{"formula": "insertion B(CH3)3(g) + SiF2(g) → CH3B(CH3)SiF2CH3(g)", "xc": "ωB97M-V//ωB97X-D3(BJ)", "H(products) − H(reactants) at 298 K [kJ mol⁻¹]": -103.0, "reaction free energy ΔG at 100 °C and 1 bar [kJ mol⁻¹]": -46.8, "reaction free energy ΔG at 200 °C and 1 bar [kJ mol⁻¹]": -31.9, "reaction free energy ΔG at 300 °C and 1 bar [kJ mol⁻¹]": -17.3, "reaction free energy ΔG at 400 °C and 1 bar [kJ mol⁻¹]": -3.0}
{"formula": "gas-phase abstraction Al(CH3CH(CH3)O)(CH3)2 + Br → Al(CH3C(CH3)O)(CH3)2 + HBr", "xc": "PW6B95-D3(BJ)//ωB97X-D3(BJ)", "H(products) − H(reactants) at 298 K [kJ mol⁻¹]": 14.2}
{"formula": "reaction of Ta(OH)3Br2 with H2O to form Ta(OH)4Br and HBr in the gas phase", "xc": "r2SCAN-D4//ωB97X-D3(BJ)", "remark": "the same calculation in ωB97M-V missed its lab check on transition metals' reaction enthalpies", "H(products) − H(reactants) at 298 K [kJ mol⁻¹]": 5.9}
{"formula": "gas-phase protolysis Ru(CH2CHCH2)2(cod) + HCl → Ru(CH2CHCH2)(cod)Cl + CH3CHCH2", "case": "cod: 1,5-cyclooctadiene", "xc": "r2SCAN-D4//ωB97X-D3(BJ)", "remark": "the same calculation in ωB97M-V missed its lab check on transition metals' reaction enthalpies", "H(products) − H(reactants) at 298 K [kJ mol⁻¹]": -16.6}
{"formula": "insertion Ti(CH3)Cl3(g) + SiCl2(g) → Ti(SiCl2CH3)Cl3(g)", "xc": "ωB97M-V//ωB97X-D3(BJ)", "remark": "this method missed its lab check on transition metals' reaction enthalpies", "H(products) − H(reactants) at 298 K [kJ mol⁻¹]": -147.7, "reaction free energy ΔG at 100 °C and 1 bar [kJ mol⁻¹]": -83.2, "reaction free energy ΔG at 200 °C and 1 bar [kJ mol⁻¹]": -64.2, "reaction free energy ΔG at 300 °C and 1 bar [kJ mol⁻¹]": -45.1, "reaction free energy ΔG at 400 °C and 1 bar [kJ mol⁻¹]": -25.8}
{"formula": "the gas-phase protolysis GeH2F2 + HF → GeHF3 + H2", "xc": "CCSD(T)//ωB97X-D3(BJ)", "H(products) − H(reactants) at 298 K [kJ mol⁻¹]": -57.8}
{"formula": "gas-phase formation of SiH2BrN(CH3)2 and BHBr2 from SiH3N(CH3)2 and BBr3 via ligand exchange", "xc": "PW6B95-D3(BJ)//ωB97X-D3(BJ)", "remark": "not checked against measurements", "H(products) − H(reactants) at 298 K [kJ mol⁻¹]": -47.7}
{"formula": "gas-phase formation of GeH3SiCl3 and H2 from GeH4 and SiHCl3 by silylation", "xc": "PBE0-D3(BJ)//ωB97X-D3(BJ)", "remark": "not checked against measurements", "H(products) − H(reactants) at 298 K [kJ mol⁻¹]": -8.7}
{"formula": "the gas-phase ligand exchange SiBr4 + BCl3 → SiBr3Cl + BBrCl2", "xc": "PBE0-D3(BJ)//ωB97X-D3(BJ)", "remark": "not checked against measurements", "H(products) − H(reactants) at 298 K [kJ mol⁻¹]": 6.8}
{"formula": "gas-phase formation of IrHCl2 and SiCl(CH3)3 from IrCl3 and SiH(CH3)3 via ligand exchange", "xc": "CCSD(T)//ωB97X-D3(BJ)", "remark": "not checked against measurements; a large T1 diagnostic; strong spin-orbit coupling is left out", "H(products) − H(reactants) at 298 K [kJ mol⁻¹]": -135.6}
{"formula": "gas-phase abstraction Mo(PhMe)2 + H → Mo(cyclo[C(CH2)CHCHCHCHCH])(PhMe) + H2", "xc": "ωB97M-V//ωB97X-D3(BJ)", "remark": "this method missed its lab check on transition metals' reaction enthalpies", "H(products) − H(reactants) at 298 K [kJ mol⁻¹]": -67.9, "reaction free energy ΔG at 100 °C and 1 bar [kJ mol⁻¹]": -80.8, "reaction free energy ΔG at 200 °C and 1 bar [kJ mol⁻¹]": -84.1, "reaction free energy ΔG at 300 °C and 1 bar [kJ mol⁻¹]": -87.5, "reaction free energy ΔG at 400 °C and 1 bar [kJ mol⁻¹]": -90.9}
{"formula": "gas-phase HBr activation by W(CO)5 through oxidative addition to yield WHBr(CO)5", "xc": "PW6B95-D3(BJ)//ωB97X-D3(BJ)", "remark": "the same calculation in ωB97M-V missed its lab check on transition metals' reaction enthalpies; the path may end in a higher isomer of the product", "H(products) − H(reactants) at 298 K [kJ mol⁻¹]": -112.8}
{"formula": "gas-phase oxidative addition Ir(MeCp) + HBr → IrH(MeCp)Br", "xc": "PBE0-D3(BJ)//ωB97X-D3(BJ)", "remark": "the same calculation in ωB97M-V missed its lab check on transition metals' reaction enthalpies; strong spin-orbit coupling is left out", "H(products) − H(reactants) at 298 K [kJ mol⁻¹]": -369.3}
{"formula": "gas-phase protolysis Pt(CH3)2(cod) + H2O2 → Pt(CH3)(OOH)(cod) + CH4", "case": "cod: 1,5-cyclooctadiene", "xc": "ωB97M-V//ωB97X-D3(BJ)", "remark": "this method missed its lab check on transition metals' reaction enthalpies", "H(products) − H(reactants) at 298 K [kJ mol⁻¹]": -49.5, "reaction free energy ΔG at 100 °C and 1 bar [kJ mol⁻¹]": -41.0, "reaction free energy ΔG at 200 °C and 1 bar [kJ mol⁻¹]": -38.6, "reaction free energy ΔG at 300 °C and 1 bar [kJ mol⁻¹]": -36.0, "reaction free energy ΔG at 400 °C and 1 bar [kJ mol⁻¹]": -33.5}
{"formula": "the gas-phase protolysis AlCl3 + PH3 → Al(PH2)Cl2 + HCl", "xc": "CCSD(T)//ωB97X-D3(BJ)", "H(products) − H(reactants) at 298 K [kJ mol⁻¹]": 100.5}
{"formula": "the gas-phase silylation MoH2Cp2 + SiHCl3 → MoH(SiCl3)Cp2 + H2", "xc": "r2SCAN-D4//ωB97X-D3(BJ)", "remark": "not checked against measurements", "H(products) − H(reactants) at 298 K [kJ mol⁻¹]": -64.8}
{"formula": "gas-phase abstraction Co(acac)2 + O → Co(CH3C(O)CHC(CH2)O)(acac) + OH", "case": "acac: acetylacetonate", "xc": "PBE0-D3(BJ)//ωB97X-D3(BJ)", "remark": "the same calculation in ωB97M-V missed its lab check on transition metals' reaction enthalpies", "H(products) − H(reactants) at 298 K [kJ mol⁻¹]": -45.4}
{"formula": "reaction of Ti(OH)2Cl2 with H2O to form Ti(OH)3Cl and HCl in the gas phase", "xc": "CCSD(T)//ωB97X-D3(BJ)", "remark": "the same calculation in ωB97M-V missed its lab check on transition metals' reaction enthalpies", "H(products) − H(reactants) at 298 K [kJ mol⁻¹]": 20.1}
{"formula": "reaction of SiH2I2 with (CH3)3CNH2 to form SiH2INHC(CH3)3 and HI in the gas phase", "xc": "PBE0-D3(BJ)//ωB97X-D3(BJ)", "H(products) − H(reactants) at 298 K [kJ mol⁻¹]": 13.6}
{"formula": "gas-phase conversion of Zr(N(CH3)2)4 to Zr(N(CH3)2)3(SiH3) by Si2H6 with elimination of SiH3N(CH3)2", "xc": "r2SCAN-D4//ωB97X-D3(BJ)", "remark": "not checked against measurements", "H(products) − H(reactants) at 298 K [kJ mol⁻¹]": 35.6}
{"formula": "reaction of TaF5 with PH3 to form Ta(PH2)F4 and HF in the gas phase", "xc": "PW6B95-D3(BJ)//ωB97X-D3(BJ)", "remark": "the same calculation in ωB97M-V missed its lab check on transition metals' reaction enthalpies", "H(products) − H(reactants) at 298 K [kJ mol⁻¹]": 126.0}
{"formula": "the gas-phase oxidative addition Ru(PhEt) + H2S → RuH(PhEt)(SH)", "case": "PhEt: ethylbenzene", "xc": "PW6B95-D3(BJ)//ωB97X-D3(BJ) (ωB97X-V for some structures)", "remark": "the same calculation in ωB97M-V missed its lab check on transition metals' reaction enthalpies", "H(products) − H(reactants) at 298 K [kJ mol⁻¹]": -233.7}
{"formula": "gas-phase ligand exchange SiH(N(CH3)2)3 + Zn(C2H5)2 → SiH(CH2CH3)(N(CH3)2)2 + Zn(N(CH3)2)(C2H5)", "xc": "PBE0-D3(BJ)//ωB97X-D3(BJ)", "remark": "not checked against measurements", "H(products) − H(reactants) at 298 K [kJ mol⁻¹]": 29.4}
{"formula": "reaction of SiH2I2 with HBr to form SiHBrI2 and H2 in the gas phase", "xc": "PBE0-D3(BJ)//ωB97X-D3(BJ)", "H(products) − H(reactants) at 298 K [kJ mol⁻¹]": -72.9}
{"formula": "gas-phase abstraction Ru(dmbd)(CO)3 + O → Ru(CH3C(CH2)C(CH2)CH2)(CO)3 + OH", "case": "dmbd: 2,3-dimethylbutadiene", "xc": "r2SCAN-D4//ωB97X-D3(BJ)", "remark": "the same calculation in ωB97M-V missed its lab check on transition metals' reaction enthalpies", "H(products) − H(reactants) at 298 K [kJ mol⁻¹]": -67.3}
{"formula": "gas-phase formation of AlH2(C2H5) and BH2CH2CH3 from AlH(C2H5)2 and BH3 via ligand exchange", "xc": "CCSD(T)//ωB97X-D3(BJ)", "remark": "not checked against measurements", "H(products) − H(reactants) at 298 K [kJ mol⁻¹]": -18.3}
{"formula": "gas-phase formation of Rh(CH3)F5 and In(CH3)2F from RhF6 and In(CH3)3 via ligand exchange", "xc": "PW6B95-D3(BJ)//ωB97X-D3(BJ)", "remark": "not checked against measurements; a species has a lower, rearranged form; a species is a high-lying quartet, not what would really form", "H(products) − H(reactants) at 298 K [kJ mol⁻¹]": -200.4}
{"formula": "Ni(CH2CHCH2)Cp + SiH(CH3)3 → NiHCp + Si(CH2CHCH2)(CH3)3 (ligand exchange, gas phase)", "xc": "PBE0-D3(BJ)//ωB97X-D3(BJ)", "remark": "not checked against measurements", "H(products) − H(reactants) at 298 K [kJ mol⁻¹]": 84.9}
{"formula": "gas-phase formation of RhH2F4 and BH2F from RhHF5 and BH3 via ligand exchange", "xc": "PBE0-D3(BJ)//ωB97X-D3(BJ)", "remark": "not checked against measurements; a species has a lower, rearranged form; a species is a high-lying quartet, not what would really form", "H(products) − H(reactants) at 298 K [kJ mol⁻¹]": -213.3}
{"formula": "ligand-exchange channel of the gas-phase RhH(CO)4 + SiH3N(CH3)2 reaction leading to Rh(N(CH3)2)(CO)4 + SiH4", "xc": "ωB97M-V//ωB97X-D3(BJ)", "remark": "not checked against measurements", "H(products) − H(reactants) at 298 K [kJ mol⁻¹]": 145.7, "reaction free energy ΔG at 100 °C and 1 bar [kJ mol⁻¹]": 158.1, "reaction free energy ΔG at 200 °C and 1 bar [kJ mol⁻¹]": 161.8, "reaction free energy ΔG at 300 °C and 1 bar [kJ mol⁻¹]": 165.4, "reaction free energy ΔG at 400 °C and 1 bar [kJ mol⁻¹]": 169.1}
{"formula": "gas-phase reaction CH2CCHNCH2 → CH2CCH + CH2N", "xc": "PBE0-D3(BJ)", "remark": "not checked against measurements", "298 K enthalpy of reaction [kJ mol⁻¹]": 270.8, "ΔrS at 298 K, 1 bar [J/(mol K)]": 175}
{"formula": "abstraction Zn(C2H5)2(g) + CH3(g) → Zn(C2H4)(C2H5)(g) + CH4(g)", "xc": "PW6B95-D3(BJ)//ωB97X-D3(BJ)", "H(products) − H(reactants) at 298 K [kJ mol⁻¹]": -57.5}